{"formula": "GeNb₃S₆", "sg": "#193", "xc": "r²SCAN", "Bader volume averaged over Ge sites [Å³]": 17.2, "Bader volume averaged over Nb sites [Å³]": 13.1, "Bader volume averaged over S sites [Å³]": 23.6}
{"formula": "Sr₃Ni₂Ge₄", "sg": "#12", "xc": "r²SCAN", "elastic stiffness C44 [GPa]": 39.6, "elastic stiffness C55 [GPa]": 49.6, "elastic stiffness C66 [GPa]": 37.4, "elastic stiffness C15 [GPa]": -5.0, "elastic stiffness C25 [GPa]": -14.1, "elastic stiffness C35 [GPa]": -16.5}
{"formula": "La₂MnNi₉", "sg": "#123", "xc": "r²SCAN", "La 5d electron count per atom (filled states)": 2.9, "mean energy of the filled lanthanum 5d states measured from the Fermi level [eV]": -2.83, "La 4f electron count per atom (filled states)": 0.3, "mean energy of the filled lanthanum 4f states measured from the Fermi level [eV]": -1.73, "Mn 3d electron count per atom (filled states)": 5.6, "mean energy of the filled manganese 3d states measured from the Fermi level [eV]": -2.65}
{"formula": "CaCl2F2", "sg": "C2/m", "xc": "r2SCAN+rVV10 shifted to the HSE06 gap", "lowest photon energy with direct absorption coefficient α_dir ≥ 1 μm⁻¹ [eV]": 4.95, "computed E_onset − Eg [eV]": 0.69, "lowest photon energy with direct absorption coefficient α_dir ≥ 10 μm⁻¹ [eV]": 6.63, "direct-transition absorption coefficient α(589 nm) [per μm]": 0.00, "limiting efficiency of a 0.5-micrometre-thick solar cell based on the direct absorption spectrum [%]": 0.0}